Simulation summary

Compound  Symmetry  Functional  Result
CsIO2F2  #29  r2SCAN+rVV10  formation energy -1.60 eV per atom
thallium aluminum oxide (TlAlO2)  #155  DFT-r2SCAN  density-of-states mass of the electrons 3.00 mₑ; electron mass in the lightest direction 0.43 mₑ; electron mass in the heaviest direction 4.54 mₑ; electrons' distance to the next band at their edge 1.66 eV; density-of-states mass of the holes 1.45 mₑ; hole mass in the lightest direction 1.03 mₑ
Mn4Se3S  Pm-3m  r2SCAN+rVV10  density 5.33 g/cm³; energy above competing phases 40 meV/atom; cohesive energy 4.06 eV/atom
1T-titanium(IV) telluride  #164  DFT-PBEsol  logarithmic mean energy of the phonons that couple 14.5 meV; London penetration depth without defects 66 nm; coherence length without defects 4549 nm; product of λ and the phonons' mean square energy 117 meV²
intermetallic K2AuBi  #194  r2SCAN with spin-orbit coupling  band gap by r2SCAN with spin-orbit coupling 0.63 eV; topological band gap by r2SCAN 0.63 eV
TlPo  #225  DFT-r2SCAN  density 9.81 g/cm³; energy above competing phases 102 meV/atom; cohesive energy 2.26 eV/atom; states at Fermi level 0.53 per eV per atom
intermetallic NaPt  #194  DFT-r2SCAN  net magnetic moment 0.00 μB per atom
LuAl(BO3)2  #148  PBE0  volume 9.5 Å³ per atom